With LAK on r2SCAN geometries, we obtain for an O atom (bonded to 3 Ga; 2.70 Å from the defect) at an O vacancy holding one H (charge +1; as H on metal; the missing O was bonded to 3 Ga; nearest metals Ga at 1.9 Å, Ga at 2.2 Å, Ga at 2.5 Å, Ga at 3.4 Å and Ga at 3.4 Å) in amorphous In-Ga oxide (In:Ga = 1:5) (remark: such values missed their lab check; a learned potential made the glass; includes a lasting rearrangement of the glass) a NQCC C_Q for ¹⁷O of 5.19 MHz.
Calculations on an O atom (bonded to 1 Ga and 3 Zn; 2.87 Å from the defect) at interstitial H (charge -1; as H on metal; nearest metals Zn at 1.7 Å, Zn at 1.7 Å, Ga at 2.9 Å, Zn at 3.2 Å and Zn at 3.2 Å) in amorphous Ga-Zn oxide (Ga:Zn = 1:5) with LAK on r2SCAN geometries (remark: such values missed their lab check; a learned potential made the glass; usually not the lowest form at this charge) yield a NQCC C_Q for ¹⁷O of 1.47 MHz.
With HSE06 on r2SCAN geometries, we obtain for an O atom (bonded to 3 Ga; 2.87 Å from the defect) at an O vacancy (charge 0; the missing O was bonded to 3 Ga; nearest metals Ga at 1.5 Å, Ga at 1.6 Å, Ga at 2.2 Å, Ga at 3.1 Å and Zn at 3.5 Å) in Ga-Zn-O in the amorphous phase (Ga:Zn at. ratio 5:1) (remark: such values missed their lab check; a learned potential made the glass) a NQCC C_Q for ¹⁷O of 5.60 MHz.
With r²SCAN, we obtain for an O atom (bonded to 1 In and 3 Ga; to 1 In and 2 Ga without the defect; 2.99 Å from the defect) at an O vacancy holding two H (charge 0; as two H on metals; the missing O was bonded to 2 In and 1 Ga; nearest metals Ga at 1.7 Å, In at 2.2 Å, In at 2.2 Å, In at 3.6 Å and Ga at 3.7 Å) in In-Ga-O in the amorphous phase (In:Ga at. ratio 1:1) (remark: such values missed their lab check; a learned potential made the glass) a NQCC C_Q for ¹⁷O of -2.65 MHz and an EFG tensor asymmetry of 0.63.
Calculations on an O atom (bonded to 3 In; 3.99 Å from the defect) at an O vacancy holding two H (charge +2; as one H on metal and a hydroxyl; the missing O was bonded to 1 In and 2 Ga; nearest metals Ga at 2.0 Å, Ga at 2.1 Å, In at 2.4 Å, In at 3.0 Å and Ga at 3.7 Å) in In-Ga-O in the amorphous phase (In:Ga at. ratio 2:1) with LAK on r2SCAN geometries (remark: such values missed their lab check; a learned potential made the glass) yield a NQCC C_Q for ¹⁷O of 4.07 MHz.
Calculations on an O atom (bonded to 1 Ga and 3 Zn; 3.15 Å from the defect) (the higher in coupling of 2 such) at an O vacancy (charge 0; the missing O was bonded to 1 Ga and 3 Zn; nearest metals Zn at 1.4 Å, Zn at 1.8 Å, Zn at 1.8 Å, Ga at 3.2 Å and Zn at 3.2 Å) in Ga-Zn-O in the amorphous phase (Ga:Zn at. ratio 1:2) with LAK on r2SCAN geometries (remark: such values missed their lab check; a learned potential made the glass; includes a lasting rearrangement of the glass) yield a NQCC C_Q for ¹⁷O of -2.39 MHz.
With r2SCAN with semicore states, we obtain for an O atom (bonded to 1 Ga and 2 Zn at 1.78 to 1.92 Å) in Ga-Zn-O in the amorphous phase (Ga:Zn at. ratio 1:1) (undefected host, quenched structure no. 4) (remark: such values missed their lab check; a learned potential made the glass; the sign means little, as η is near 1) a NQCC C_Q for ¹⁷O of 3.80 MHz.
Calculations on an O atom (bonded to 3 In and 1 Zn; to 2 In and 2 Zn without the defect; 3.14 Å from the defect) at an O vacancy (charge 0; the missing O was bonded to 3 In and 1 Zn; nearest metals In at 1.8 Å, In at 2.0 Å, Zn at 2.5 Å, In at 2.7 Å and In at 3.5 Å) in In-Zn-O in the amorphous phase (In:Zn at. ratio 1:3) with r²SCAN (remark: such values missed their lab check; a learned potential made the glass; it may ionize in a larger cell) yield a NQCC C_Q for ¹⁷O of 2.32 MHz and an EFG tensor asymmetry of 0.86.
Calculations on an O atom (neighbours Ga at 1.88 Å (which has 4 O), Ga at 1.92 Å (3 O), Ga at 2.01 Å (5 O); 2.69 Å from the defect) at an O vacancy holding one H (charge -1; as H on metal; the missing O was bonded to 2 In and 1 Ga; nearest metals In at 1.9 Å, In at 1.9 Å, Ga at 1.9 Å, In at 3.3 Å and Ga at 3.5 Å) in In-Ga-O in the amorphous phase (In:Ga at. ratio 1:2) with LAK on r2SCAN geometries (remark: such values missed their lab check; a learned potential made the glass; metals trap two of the electrons, and in HSE06 such forms are almost never as stable as charge +1) yield a NQCC C_Q for ¹⁷O of 2.80 MHz and an EFG tensor asymmetry of 0.24.
With LAK on r2SCAN geometries, we obtain for an O atom (bonded to 3 Ga at 1.85 to 1.95 Å) in amorphous form of Ga2O3 (undefected host, quenched structure no. 5) (remark: such values missed their lab check; a learned potential made the glass) a NQCC C_Q for ¹⁷O of 4.65 MHz.
Calculations on an O atom (bonded to 2 In and 2 Zn at 1.98 to 2.24 Å) in In-Zn-O in the amorphous phase (In:Zn at. ratio 1:2) (undefected host, quenched structure no. 6) with LAK on r2SCAN geometries (remark: such values missed their lab check; a learned potential made the glass) yield a NQCC C_Q for ¹⁷O of 2.23 MHz.
With LAK on r2SCAN geometries, we obtain for an O atom (bonded to 3 In at 2.12 to 2.21 Å) in amorphous In-Ga oxide (In:Ga = 3:1) (defect-free, quenched sample 8) (remark: such values missed their lab check; a learned potential made the glass; the sign means little, as η is near 1) a NQCC C_Q for ¹⁷O of 1.86 MHz.
With r²SCAN, we obtain for an O atom (bonded to 3 In and 1 Zn; 3.70 Å from the defect) at interstitial H (charge +1; as a hydroxyl; nearest metals In at 2.6 Å, In at 2.6 Å, In at 2.6 Å, In at 2.8 Å and In at 3.4 Å) in amorphous In-Zn oxide (In:Zn = 5:1) (remark: such values missed their lab check; a learned potential made the glass) a NQCC C_Q for ¹⁷O of 2.11 MHz and an EFG tensor asymmetry of 0.60.
With r²SCAN, we obtain for an O atom (bonded to 2 In and 1 Ga; to 3 In without the defect; 2.18 Å from the defect) at an O vacancy (charge +2; the missing O was bonded to 1 In, 1 Ga and 1 Zn; nearest metals Zn at 1.7 Å, Ga at 1.9 Å, In at 2.3 Å, Ga at 3.5 Å and Ga at 3.8 Å) in amorphous phase of In-Ga-Zn-O with 2:3:1 cation stoichiometry (remark: such values missed their lab check; a learned potential made the glass) a NQCC C_Q for ¹⁷O of 3.97 MHz and an EFG tensor asymmetry of 0.27.
With LAK on r2SCAN geometries, we obtain for an O atom (bonded to 2 Ga and 2 Zn; 2.47 Å from the defect) (the lower in coupling of 2 such) at an O vacancy with one H 2.5 Å away (charge -1; as H on metal; the missing O was bonded to 2 Ga and 2 Zn; the metals nearest to the vacant site are Zn at 1.6 Å, Ga at 2.1 Å, Ga at 2.2 Å, Zn at 2.4 Å and Ga at 3.6 Å) in amorphous Ga-Zn oxide (Ga:Zn = 2:1) (remark: such values missed their lab check; a learned potential made the glass; metals trap two of the electrons) a NQCC C_Q for ¹⁷O of -3.00 MHz.
With LAK on r2SCAN geometries, we obtain for an O atom (bonded to 2 In and 1 Ga; 2.73 Å from the defect) at interstitial H (charge -1; as a hydroxyl; nearest metals Zn at 2.5 Å, Ga at 2.7 Å, In at 2.7 Å, Zn at 2.7 Å and In at 2.9 Å) in amorphous phase of In-Ga-Zn-O with 3:1:1 cation stoichiometry (remark: such values missed their lab check; a learned potential made the glass; it may ionize in a larger cell; metals trap two of the electrons, and in HSE06 such forms are almost never as stable as charge +1) a NQCC C_Q for ¹⁷O of 1.84 MHz.
With HSE06 on r2SCAN geometries, we obtain for an O atom (bonded to 2 In and 1 Zn; 2.89 Å from the defect) at an O vacancy holding two H (charge +2; as one H on metal and a hydroxyl; the missing O was bonded to 4 In; nearest metals In at 1.9 Å, In at 2.4 Å, In at 2.5 Å, In at 2.9 Å and Zn at 3.5 Å) in In-Zn-O in the amorphous phase (In:Zn at. ratio 2:1) (remark: such values missed their lab check; a learned potential made the glass) a NQCC C_Q for ¹⁷O of 5.06 MHz.
With HSE06 on r2SCAN geometries, we obtain for an O atom (bonded to 2 In and 1 Ga; 3.58 Å from the defect) at an O vacancy (charge +2; the missing O was bonded to 2 In and 1 Ga; nearest metals In at 2.0 Å, Ga at 2.1 Å, Ga at 2.5 Å, In at 2.7 Å and Ga at 3.3 Å) in amorphous InGaZnO4 (cooled at 3 K/ps) (remark: such values missed their lab check; a learned potential made the glass) a NQCC C_Q for ¹⁷O of 5.50 MHz.
With LAK on r2SCAN geometries, we obtain for an O atom (bonded to 2 In, 1 Ga and 1 Zn; 3.54 Å from the defect) at interstitial H (charge -1; as H on metal; nearest metals Zn at 1.7 Å, In at 1.9 Å, Zn at 2.9 Å, Zn at 3.4 Å and Ga at 3.5 Å) in amorphous In-Ga-Zn oxide (In:Ga:Zn = 2:1:3) (remark: such values missed their lab check; a learned potential made the glass; usually not the lowest form at this charge; includes a lasting rearrangement of the glass) a NQCC C_Q for ¹⁷O of -1.56 MHz.
Calculations on an O atom (bonded to 1 In and 2 Ga; 3.79 Å from the defect) at interstitial H (charge +1; as a hydroxyl; nearest metals Ga at 2.4 Å, Ga at 2.6 Å, Ga at 2.8 Å, In at 3.1 Å and Zn at 3.1 Å) in amorphous phase of In-Ga-Zn-O with 2:1:1 cation stoichiometry with r²SCAN (remark: such values missed their lab check; a learned potential made the glass) yield a NQCC C_Q for ¹⁷O of 6.03 MHz and an EFG tensor asymmetry of 0.39.
Calculations on an O atom (bonded to 4 In at 2.15 to 2.28 Å) in amorphous form of In2O3 (undefected host, quenched structure no. 5) with r2SCAN with semicore states (remark: such values missed their lab check; a learned potential made the glass) yield a NQCC C_Q for ¹⁷O of 3.18 MHz.
With r²SCAN, we obtain for an O atom (bonded to 2 Ga and 2 Zn; 2.97 Å from the defect) at interstitial H (charge -1; as H on metal; nearest metals Ga at 1.6 Å, Zn at 2.2 Å, Zn at 2.6 Å, Ga at 3.1 Å and Ga at 3.2 Å) in amorphous phase of In-Ga-Zn-O with 1:2:1 cation stoichiometry (remark: such values missed their lab check; a learned potential made the glass; usually not the lowest form at this charge; includes a lasting rearrangement of the glass) a NQCC C_Q for ¹⁷O of 1.57 MHz and an EFG tensor asymmetry of 0.49.
With HSE06 on r2SCAN geometries, we obtain for an O atom (bonded to 2 In and 1 Zn; 3.43 Å from the defect) at an O vacancy holding one H (charge -1; as H on metal; the missing O was bonded to 1 Ga and 2 Zn; nearest metals Zn at 1.6 Å, Ga at 1.7 Å, Zn at 2.1 Å, Zn at 3.2 Å and Ga at 3.3 Å) in amorphous In-Ga-Zn oxide (In:Ga:Zn = 1:1:2) (remark: such values missed their lab check; a learned potential made the glass; it may ionize in a larger cell; metals trap two of the electrons, and in HSE06 such forms are almost never as stable as charge +1) a NQCC C_Q for ¹⁷O of 5.55 MHz.
Calculations on an O atom (bonded to 2 In and 1 Zn at 1.97 to 2.06 Å) in amorphous phase of In-Ga-Zn-O with 5:1:6 cation stoichiometry (undefected host, quenched structure no. 7) with r2SCAN with semicore states (remark: such values missed their lab check; a learned potential made the glass) yield a NQCC C_Q for ¹⁷O of 6.30 MHz.